hexagonal lanthanum oxide, chromium on the lanthanum site, charge -1, spin 2, about C1 symmetry, nucleus: La with 7 O at 2.34 to 2.96 Å, 3.98 Å from the atom with the most spin by PBEsol on HSE06 geometries (remark: hardly checked against measurements for such a metal; the isotropic part lacks core polarization) → ¹³⁹La Fermi contact hyperfine coupling 3.46 MHz, ¹³⁹La dipolar hyperfine term A_dip (A∥ = A_iso + 2A_dip) 0.23 MHz
HfSiO4 (I41/amd), La on Hf's site next to a vacancy of O, charge 0, spin 1/2, about Cs symmetry, nucleus: La with 7 O at 2.30 to 2.46 Å, part of the defect, 3.57 Å from the atom with the most spin by HSE06 (remark: this charge is never the stable one; the isotropic part lacks core polarization) → ¹³⁹La Fermi contact hyperfine coupling 115 MHz, ¹³⁹La dipolar hyperfine term A_dip (A∥ = A_iso + 2A_dip) 28.6 MHz
ordered Hf₀.₅Zr₀.₅O₂ (No. 7), complex formed by tungsten on the hafnium site and lanthanum on the zirconium site, polar orthorhombic phase, Hf and Zr in alternate (001) planes, charge -2, spin 3/2, about C1 symmetry, nucleus: La with 8 O at 2.21 to 2.83 Å, part of the defect, 3.65 Å from the atom with the most spin by DD-PBE0 on HSE06 geometries (remark: hardly checked against measurements for such a metal; the isotropic part lacks core polarization) → ¹³⁹La Fermi contact hyperfine coupling -0.38 MHz, ¹³⁹La dipolar hyperfine term A_dip (A∥ = A_iso + 2A_dip) -0.25 MHz